Simulation summary

At the optB88-vdW//rev-vdW-DF2 level, dissociation of adsorbed SiHCl into SiH* and Cl* on Si-terminated t-MoSi2(112) (tetragonal) (remark: the same calculation in rev-vdW-DF2 missed its lab check) shows an activation barrier from the adsorbed reactant of 0.28 eV.

According to optB88-vdW//rev-vdW-DF2, the surface reaction Ta(CH3O)(NH)(ads) → Ta(CH3OH)N(ads) on N-terminated ε-TaN(10-11) (remark: the same calculation in rev-vdW-DF2 missed its lab check) has an activation barrier from the adsorbed reactant of 2.06 eV.

At the r2SCAN+rVV10//rev-vdW-DF2 level, Si2H6_ad → SiH3SiH2_ad + H_ad on TiSi2(021) (C49 phase, Si termination, axes b > c > a) (remark: the same calculation in rev-vdW-DF2 missed its lab check) shows an activation barrier from the adsorbed reactant of 0.04 eV and an energy of the transition state relative to the gas-phase reactant of -0.30 eV.

At the optB88-vdW//rev-vdW-DF2 level, the elementary step cyclo[C(C(CH3)2)CHCHC(CH3)(O)CHCH]* -> cyclo[C(C(CH2)(CH3))CHCHC(CH3)(O)CHCH]* + H* on the Ru(10-11) surface (remark: the same calculation in rev-vdW-DF2 missed its lab check) shows an activation barrier from the adsorbed reactant of 0.48 eV.

At the r2SCAN+rVV10//rev-vdW-DF2 level, Si2H6* → 2 SiH3* on Si-precovered Ir(111) (7.8 Si/nm²) (periodic surface cell of 1.03 square nanometres) (remark: the same calculation in rev-vdW-DF2 missed its lab check on clean surfaces' barriers) shows an activation barrier from the adsorbed reactant of 0.58 eV, a reverse activation barrier from the separately adsorbed products of 2.18 eV and an energy of the transition state relative to the gas-phase reactant of 0.21 eV.

At the optB88-vdW//rev-vdW-DF2 level, SiHCl2(ads) → SiCl2(ads) + H(ads) on the Rh(111) surface (remark: the same calculation in rev-vdW-DF2 missed its lab check; the saddle is mainly another motion than the bond's breaking) shows an activation barrier from the adsorbed reactant of 0.21 eV.

At the optB88-vdW//rev-vdW-DF2 level, loss of one H atom from adsorbed CH3N(CH2)CH3 to the surface, forming CH3N(CH2)CH2* and H*, on Al-terminated RuAl(100) (remark: the same calculation in rev-vdW-DF2 missed its lab check) shows an activation barrier from the adsorbed reactant of 1.44 eV.

At the optB88-vdW//rev-vdW-DF2 level, the reaction CH2C(O)CHCHCHCHCH* → CH2C(O)CHCHCH* + C2H2* on Mo(110) (remark: the same calculation in rev-vdW-DF2 missed its lab check) shows an activation barrier from the adsorbed reactant of 0.87 eV.

At the rev-vdW-DF2 level, the reaction Al(acac)* → Al* + acac* on Al-terminated θ-CuAl2(001) precovered with 10.9 O per nm² (1.46 nm² cell, acac: acetylacetonate) (remark: this method missed its lab check on clean surfaces' barriers; the surface itself rearranges; the layer rearranges into a lower form than its reference; the layer has a lower arrangement that the search missed; the saddle has no imaginary mode on a rigid slab; counts from the reactant's rearranged layer; the top may be too high, as its layer is in a higher form than the reactant's; may include a further rebuilding of the surface; the barrier may be too low, as DFT didn't follow the whole path) shows an activation barrier from the adsorbed reactant of 2.15 eV.

At the optB88-vdW//rev-vdW-DF2 level, CH(ads) → C(ads) + H(ads) on NiSi(111) with Ni/Si termination (remark: the same calculation in rev-vdW-DF2 missed its lab check) shows an activation barrier from the adsorbed reactant of 1.78 eV.

At the optB88-vdW//rev-vdW-DF2 level, the reaction Ni(CH2CHCH2)(Cp)* → Ni(cyclo[CCHCHCHCH])(CH2CHCH2)* + H* on Al/Ni-terminated NiAl(110) precovered with 2.1 CH2CHCH2 per nm² (periodic surface cell of 0.94 square nanometres) (remark: the same calculation in rev-vdW-DF2 missed its lab check on clean surfaces' barriers) shows an activation barrier from the adsorbed reactant of 1.28 eV, an energy of the transition state relative to the gas-phase reactant of 0.38 eV and an energy of the transition state less that on the clean surface, both relative to the gas of 0.18 eV.

At the RPBE//rev-vdW-DF2 level, CHCO* → CH* + CO* on Pt(111) shows an activation barrier from the adsorbed reactant of 0.76 eV.